DFT results

Task: estimate the rev-vdW-DF2 result for NdTe3 in Cmcm.
Answer: net magnetic moment μ 0.76 μ_B/atom

Task: estimate the rSCAN result for IrBaGeO₆ in P312 (biaxially strained by +2% in the (0001) plane).
Answer: net magnetic moment μ 0.00 μ_B/atom

Task: estimate the MS1 result for CoTa in Pm-3m (remark: not the ground state).
Answer: net magnetic moment μ 0.92 μ_B/atom

Task: estimate the HSEsol result for Co₃GeO₄ in I4̄2m.
Answer: net magnetic moment μ 0.92 μ_B/atom

Q: What does rVV10 give for Sn₂ZnRh₄Fe in P4/mmm (remark: not the ground state)?
A: The net magnetic moment μ is 0.49 μ_B/atom.

Q: What does r²SCAN give for Cr₂Ti₂HfN₅ in R3m (biaxially strained by -2.4% in the (101̄0) plane)?
A: The net magnetic moment μ is 0.45 μ_B/atom.

Q: What does r²SCAN give for Ti4VSn3 in I4/mmm?
A: The net magnetic moment μ is 0.02 μ_B/atom.

Q: What does r²SCAN give for FeCo3Ni4 in Immm (+1.6% biaxial strain in the (100) plane)?
A: The net magnetic moment μ is 1.39 μ_B/atom.

Q: What does PBEsol+SOC give for Cr₂Ca₃O₇ in I4/mmm (remark: not the ground state)?
A: The net magnetic moment μ is 0.33 μ_B/atom.

Task: estimate the DFT-LDA result for Cu₃Ag₂Co₂ in R3m.
Answer: net magnetic moment μ 0.44 μ_B/atom

Q: What does r²SCAN give for Sb₄MnSe₈ in R3̄m (in the Ti₄MnSe₈ lattice)?
A: The net magnetic moment μ is 0.34 μ_B/atom.

Task: estimate the rVV10+SOC result for SO₄ in C2/c.
Answer: net magnetic moment μ 0.40 μ_B/atom

Q: What does GGA-PBEsol give for MnRh3Ga2 in P-3m1 (spins up-up-down-down)?
A: The net magnetic moment μ is 0.00 μ_B/atom.

Q: What does DFT-LDA give for FeB-type manganese monoboride (up-up-down-down spin configuration)?
A: The net magnetic moment μ is 0.00 μ_B/atom.
In experiments on MnB (Pnma), the saturation moment per atom is 0.97 μB (0 K).

Q: What does HSE give for HfCrCN in Fdd2?
A: The net magnetic moment μ is 0.71 μ_B/atom.

Task: estimate the r²SCAN result for In₂Pu in Cmmm (biaxially strained by +2.25% in the (100) plane) (remark: not the ground state; doubtful: it relaxed to a cell whose proportions differ from the given one's by over 8%).
Answer: net magnetic moment μ 0.00 μ_B/atom

Task: estimate the GGA-PBEsol result for Ag₇Co in I4/mmm.
Answer: net magnetic moment μ 0.00 μ_B/atom

Task: estimate the WC result for FeAg3F7 in Cmmm (+1.8% shear strain between [100] and [001]).
Answer: net magnetic moment μ 0.36 μ_B/atom

Q: What does GGA-PBEsol give for IrMn₃ in Pm3̄n (remark: not the ground state)?
A: The net magnetic moment μ is 0.80 μ_B/atom.

Task: estimate the r²SCAN result for MnMgF₆ in Fm3̄m (up-up-down-down spin configuration).
Answer: net magnetic moment μ 0.00 μ_B/atom

Task: estimate the r2SCAN-L result for ZrCrSi4C6 in Pmm2 (-3% uniaxial strain along [001]).
Answer: net magnetic moment μ 0.15 μ_B/atom

Task: estimate the r²SCAN result for PuAl3 in Pm-3m.
Answer: net magnetic moment μ 0.00 μ_B/atom

Task: estimate the r²SCAN result for AuNiPd₆ in P4/mmm (alternating spin-up and spin-down (110) planes) (remark: doubtful).
Answer: net magnetic moment μ 0.00 μ_B/atom

Q: What does HISS give for Ni₂PdPtFe₆ in P4mm (biaxially strained by -1.5% in the (001) plane)?
A: The net magnetic moment μ is 2.06 μ_B/atom.